Calculated properties

| Crystal | Case | Theory | Remark | Stable charge across the gap of amorphous In3GaZn2O8 [e] |
|---|---|---|---|---|
| In-site Al near the a-HfO$_2$/a-In$_3$GaZn$_2$O$_8$ interface | 6.9 angstroms inside the In$_3$GaZn$_2$O$_8$ (amorphous) from interface 1 | HISS | one site in one model; shallow levels aren't counted; includes a wider rearrangement of the stack | 0.00 |
| an O vacancy with added F near the interface of amorphous Al2O3 on amorphous In3GaZn2O8 | 2.6 Å into the amorphous In3GaZn2O8 from interface 1 | r²SCAN | one site in one model; shallow levels aren't counted | 1 |